DFT results

Within r2SCAN+U, tetragonal Bi2CoFeO6 in No. 99 is found to have a band-gap shift per unit pressure of 6.1 meV/GPa, a calculated change in band gap per unit volumetric strain of -0.56 eV, a calculated slope of the minimum direct gap vs. ln(V/V_0) of 0.64 eV, a logarithmic volume derivative of the magnetic moment of 0.17 and a K of 90.4 GPa. Within r2SCAN+rVV10, RbNpCl5 in C2/c is found to have a formation energy per atom of -2.24 eV atom⁻¹. tetragonal TaBe12 in No. 139 was studied in r2SCAN, where its small-sphere absorption in water over the 400–700 nm range equals 15 μm²/μm³ and its small-sphere absorption in water over the 700–1350 nm range equals 5.8 μm²/μm³. Within r2SCAN+U, Mg2MnAsO6 in P1 is found to have a ratio of bulk to shear moduli (K/G) of 1.78, a longitudinal wave velocity of 8.18 km s⁻¹, a transverse sound velocity of 4.64 km s⁻¹, a mean sound velocity v_m of 5.16 km s⁻¹, a Debye temperature (Θ_D) of 718 K and a κ_L,min of 2.1 W m-1 K-1.